a-InGaZnO4 model prepared by cooling at 270 K/ps, O atom (bonded to 1 In, 1 Ga and 2 Zn; 3.59 Å from the defect) at interstitial H (charge -1; as a hydroxyl; nearest metals Zn at 2.5 Å, Ga at 2.6 Å, Zn at 2.6 Å, Ga at 2.8 Å and In at 2.8 Å) by r²SCAN (remark: not checked against measurements; a learned potential made the glass; it may ionize in a larger cell; metals trap two of the electrons, and in HSE06 such forms are almost never as stable as charge +1; without the cell's charged background, about 0.2 eV higher per unit of positive charge; with the core hole its sign may differ) → initial-state O 1s binding-energy shift (relative to its element's mean in the defect-free film) 0.39 eV, initial-state O 1s binding-energy shift (relative to the same atom without the defect) 0.20 eV